First-principles data

Within RPBE, the (001) surface of SrZrO3 (Pnma) (8.7 Å film) is found to have an ionization energy of 5.28 eV. Within HSE06@PBE, the (10-10) surface of ZrSiC$_{2}$ (P6$_{3}$mc, No. 186) (film thickness 8.8 Å) is found to have an ionization energy of 4.64 eV.